Calculated properties

transition-state theory on HSE06-D3(BJ)//r2SCAN+rVV10 run on amorphous SiO₂ surface with an OH density of 4.1 nm⁻², reaction [C4H10O2Si]H* + Hf(NMe2)4 → [C4H10O2Si]Hf(NMe2)3* + HNMe2 (Hf(NMe2)4 = tetrakis(dimethylamido)hafnium) at a full inhibitor layer of butyltrihydroxysilane (bound by Si(nBu)(OH)3 + H* → SiC4H11O2* + H2O; 2.8 per nm²), surface cell area 1.45 nm², p = 10 Pa (remark: not checked against measurements; an upper limit; one patch of a glass that a learned potential made; the slab has a lower form; with estimated vibrations) finished: Arrhenius activation energy for product desorption into the gas phase at 250 °C = 0.45 eV, lg(k_des/s⁻¹) for gaseous product desorption, T = 250 °C = 12.5, log10 of the reaction probability at 250 °C = 0.0
transition-state theory on rev-vdW-DF2//r2SCAN+rVV10 run on amorphous HfO₂ surface with an OH density of 6.7 nm⁻², reaction O-H* + Hf(OtBu)4 → O-Hf(OtBu)3* + tBuOH (Hf(OtBu)4 = tetrakis(tert-butoxo)hafnium) at a full inhibitor layer of butylphosphonic acid (bound by BuPO3H2 + OH* → PC4H10O3* + H2O; 3.3 per nm²), less one molecule per cell,, surface cell area 1.19 nm², p = 10 Pa (remark: not checked against measurements; a surface atom is drawn up, over an unknown barrier; one patch of a glass that a learned potential made; the separated products may be too high; with estimated vibrations) finished: Arrhenius activation energy for product desorption into the gas phase at 250 °C = 0.89 eV, lg(k_des/s⁻¹) for gaseous product desorption, T = 250 °C = 10.5
transition-state theory on rev-vdW-DF2//r2SCAN+rVV10 run on amorphous Al₂O₃ surface with an OH density of 7.2 nm⁻², reaction O-H* + SiMe3(OMe) → O-SiMe3* + MeOH (SiMe3(OMe) = methoxytrimethylsilane), surface cell area 1.11 nm², p = 10 Pa (remark: not checked against measurements; one patch of a glass that a learned potential made; the slab has a lower form) finished: Arrhenius activation energy for product desorption into the gas phase at 250 °C = 0.57 eV, lg(k_des/s⁻¹) for gaseous product desorption, T = 250 °C = 12.5
transition-state theory on optB88-vdW//r2SCAN+rVV10 run on a-Si₃N₄ slab terminated by NH₂ (4.3 nm⁻²) and NH (4.3 nm⁻²), reaction N-H* + MoO2Br2 → N-MoO2Br* + HBr at a full inhibitor layer of acetylacetone (enol) (bound by Hacac + NH2* → C5H7O2* + NH3; 3.4 per nm²), surface cell area 1.16 nm², p = 10 Pa (remark: not checked against measurements; its edge-sharing tetrahedra may be unusually reactive; one patch of a glass that a learned potential made; other bonds change too; the separated products may be too high; the slab has a lower form; with estimated vibrations) finished: Arrhenius activation energy for product desorption into the gas phase at 400 °C = 0.54 eV, lg(k_des/s⁻¹) for gaseous product desorption, T = 400 °C = 11.4